Formula, Space group, Case, Method, Remark, Formation energy from the elements [eV atom⁻¹]
ZnCdTeSe, P4/mmm, -, r²SCAN, -, -0.4
Fe2AsTe, P63/mmc, -, PBEsol, -, 0.1
CeFeGe2, Cmcm, -, HSE06, -, -0.2
Cu2GaAlTe2Se2, C2, -, PBEsol, -, -0.4
BaVSSe2, Amm2, ferromagnetically ordered, PBEsol, -, -1.3
KAgO2, Cmcm, -, r²SCAN, -, -0.8
CoPt2Cu3, Pmmm, -, PBEsol, -, -0.1
Fe2Ni9Ge, P4/mmm, -, HSE06, -, -0.3
TaRu3, Pm-3m, -, HSE06, -, -0.3
Cd3Hg3SSe5, Cm, -, BLYP+D3, doubtful: it includes the strain energy of another functional's geometry, -0.5
GaAl6NSb6, Cm, -, MACE-MPA-0 (machine-learned potential), -, -0.2
Lu2AsO2, I4/mmm, -, WC, doubtful: it includes the strain energy of another functional's geometry, -2.7
NiTl2F6, P-3m1, -, PBEsol, -, -1.7
Cd2STe, P4/mmm, -, PBEsol, -, -0.3
Pu2Ir, P-62m, -, PBEsol, -, -0.5
TaSn2, Fddd, -, PBEsol, -, -0.1
Ba2TiSnO6, P4/mmm, -, MACE-MPA-0 (machine-learned potential), -, -2.8
Co4AsP3Te4, Cm, -, r²SCAN, -, -0.2
La2PBr2, P-3m1, -, r²SCAN+D3(BJ), -, -2.2
NbPtSTe3, P3m1, -, optB88-vdW, doubtful: it includes the strain energy of another functional's geometry, -0.4
Rb4CuAgP2, Cm, -, r²SCAN, -, -0.4
C3H3BrN2S3, P21/m, -, LDA, doubtful: it includes the strain energy of another functional's geometry, 0.0
TiPtSi, P-62m, -, PBEsol, -, -1.0
Zr6RuRh, I4/mmm, -, r²SCAN+rVV10, -, -0.4